We ran r2SCAN+rVV10 on monoclinic Sb2AsS2 in C2/m and found that its shear modulus is 22 GPa and its Young's modulus is 55 GPa.